| Compound | System | Functional | Remark | Result |
|---|---|---|---|---|
| initially bare Cu(100), after adsorbing 1.0 I per nm² | 1.01 nm² cell | r²SCAN+rVV10 | - | number of broken back bonds per cell 0.0 |
| surface-hydroxylated m-HfO₂(-111) (2.3 OH_t and 2.3 OH_br per nm²) | C atom (bonded to 2 H, N and C; one of 4 alike) of intact adsorbed Hf(NEtMe)4, coverage 0.76 × 10¹⁴ cm⁻² | r²SCAN ΔSCF on r²SCAN+rVV10 geometries | its lab check passed, but had no case like this | carbon 1s ionisation energy referred to the adsorbate-free surface's vacuum level after calibration against a single measured line 290.23 eV |
| SiO₂/Si₀.₇₅Ge₀.₂₅(110) strained to Si | Si dangling bond (backed by three Si, a centre of the Pb family) with added F near the interface, depth in Si₀.₇₅Ge₀.₂₅ = 1.0 Å, relative to interface 1 | HSE | one site in one model; the site was built around H, so may be tight; a lower structure may be missing; not checked against measurements | F binding energy at fixed charge state q = 0 (free-atom reference, positive = bound) 5.61 eV; F binding energy Eb (free-atom reference, EF at the Si₀.₇₅Ge₀.₂₅ VBM, positive = bound) 5.61 eV; F removal energy referenced to the free atom at EF = (Ec + Ev)/2 of Si₀.₇₅Ge₀.₂₅ (positive if bound) 5.61 eV; binding energy with respect to free atomic fluorine for a Fermi level at the Si₀.₇₅Ge₀.₂₅ conduction-band edge (positive means favourable) 5.36 eV |
| β-Si₃N₄(0001) surface with OH and NH densities of 6.0 and 6.0 nm⁻², respectively | reaction C3H9Si* + H2O → C3H10OSi + H* at a full inhibitor layer of (dimethylamino)trimethylsilane (bound by SiMe3(NMe2) + H* → SiC3H9* + C2H7N; 2.0 per nm²), lateral cell area 1.50 nm², under 10 Pa of gas | transition-state theory on rev-vdW-DF2//r²SCAN+rVV10 | r2SCAN+rVV10 missed its lab check on layers' densities and losses; the slab has a lower form | Arrhenius activation energy at 250 °C, relative to the adsorbed state 1.36 eV; log10 of the rate constant from the adsorbed state in s⁻¹ at 250 °C -1.4; log10 of the reverse rate constant in s⁻¹ at 250 °C -1.2; Arrhenius activation energy for product desorption into the gas phase at 250 °C 0.70 eV; log10 of the first-order rate constant for desorption of the gaseous product in s⁻¹ at 250 °C 10.6; log10 of the reactive sticking coefficient at 250 °C -15.2 |